Computed values

With HSE06 ΔSCF on r2SCAN+rVV10 geometries, we obtain for an N atom (in C4H12N2Si; bonded to 2 C and Si; accepting an H bond from O) of the adsorbed product of the step O-SiH(NMe2)2* + H → O-Si(NMe2)2* + H2 (earlier: SiH(NMe2)3 binds at O-H and loses NMe2 as HNMe2) on α-cristobalite SiO$_{2}$(101) with 4.9 Q³ silanols/nm² (areal coverage of 0.61 per square nanometer) (remark: not checked against measurements; the product may have lower forms) a N 1s core-level shift relative to N bonded to 2 C and Si in gas-phase SiH(NMe2)3 of 0.68 eV.